Simulation summary

Compound  Space group  Method  Remark  Result
cubic Bi₄Si₃O₁₂(100) with an AuCu3-type TmIn₃(100) overlayer  -  r²SCAN+rVV10 with HSE06 band edges  this method failed a lab check: a barrier's change between two metals on one substrate; 4f levels left out  n-SBH 2.11 eV
Fe₄CoPtSi₂  P-4m2  r²SCAN + spin-orbit coupling  -  μ_orb of Si (spins ∥ c) -0.004 μB; orbital contribution to the Si magnetic moment with spins oriented along the a axis -0.004 μB